Calculated properties

MoP (space group P-6m2, no. 187) was studied in DFT-PBEsol, where its formation energy per atom equals -0.76 eV atom⁻¹.
SiGe (space group P-3m1, no. 164) was studied in PET-MAD-S 1.6 (machine-learned potential), where its C44 equals 42.27 GPa, its isotropic Poisson ratio (VRH) equals 0.233, its calculated Vickers hardness (empirical relation) equals 7.548 GPa, its aggregate compressional wave velocity VP equals 6.064 km/s, its isotropic aggregate VS equals 3.578 km/s and its elastic Debye temperature θD equals 425.0 K.
Within DFT (LDA), cubic perovskite RbPbBr3 is found to have a CBM effective mass of 0.18 m₀.
Within DFT-PBE, Nb4BCS2 (space group P-3m1, no. 164) is found to have a formation energy per atom of -0.89 eV atom⁻¹.